DFT results

compound; space group; case; functional; remark; nearest-neighbour Li–F distance, charge state -1 [Å]
rhombohedral YOF; R-3m; interstitial Li; DD-RSH-CAM; this charge state isn't settled; 1.99